Computed values

| crystal | system | functional | remark | result |
|---|---|---|---|---|
| gaseous Sb(OMe)3 | name: trimethoxoantimony | binary-encounter-Bethe (BEB) theory on G0W0 levels//ωB97X-D3(BJ) | this method missed its lab check | peak electron-impact total ionization cross section (TICS) 18.7 Å² |
| clean Ti(0001) | surface Ti atom (bonded to 2 H and 9 Ti, and to 2 C and Si of the adsorbate; 0.5 Å above the adsorbate-free surface's top heavy atom) beside reacted SiMe3Cl (split into C3H7Si (on Ti), 2 × H (on Ti) and Cl (on Ti)), coverage 0.84 per nm² | r²SCAN+rVV10 | other products may be lower | shortest Ti–H bond 1.96 Å; longest Ti–H bond length 1.97 Å; minimum bond distance r_min(Ti–Ti) 2.78 Å; max. Ti-Ti bond distance 3.15 Å; minimum substrate–adsorbate bond length d(Ti–C) 2.29 Å; distance from Ti to its farthest bonded C neighbour in the adsorbate 2.31 Å |
| non-crystalline InGaZnO4 | O atom (neighbours Ga at 1.84 Å (which has 4 O), Zn at 1.91 Å (4 O), Zn at 1.91 Å (4 O); 3.47 Å from the defect) at an O vacancy with one H 4.1 Å away (charge -1; as H on metal; the missing O was bonded to 2 Ga and 1 Zn; the metals nearest to the vacant site are In at 2.0 Å, In at 2.1 Å, In at 2.4 Å, Ga at 2.8 Å and Ga at 3.5 Å) | LAK ΔSCF on r²SCAN geometries | not checked against measurements; a learned potential made the glass; it may ionize in a larger cell; metals trap two of the electrons, and in HSE06 such forms are almost never as stable as charge +1; without the cell's charged background, about 0.2 eV higher per unit of positive charge | O 1s core-level shift (CLS) from the mean O binding energy in the pristine film -0.48 eV |
| amorphous gallium zinc oxide with an atomic Ga:Zn ratio of 2:1 | O atom (bonded to 2 Ga and 1 Zn; 3.97 Å from the defect) at an O vacancy holding one H (charge -1; as H on metal; the missing O was bonded to 2 Ga and 1 Zn; nearest metals Ga at 1.7 Å, Zn at 2.0 Å, Ga at 2.5 Å, Zn at 3.0 Å and Ga at 3.1 Å) | DFT-r2SCAN | not checked against measurements; a learned potential made the glass; metals trap two of the electrons; without the cell's charged background, about 0.2 eV higher per unit of positive charge; with the core hole its sign may differ | initial-state oxygen 1s core-electron binding energy minus its mean value in the film without defects -0.49 eV; O 1s binding energy shift in the initial-state approximation, relative to the same atom without the defect -0.13 eV |